Calculated properties

HSE12s run on ZrNiCuAl (F-43m), (110) surface, 8.6 Å film finished: theoretical band gap = 0.00 eV
HSE06 run on Cd1 Se4 Sn3 (P4/mmm), (110) surface plane, 8.8 Å slab finished: theoretical band gap = 0.26 eV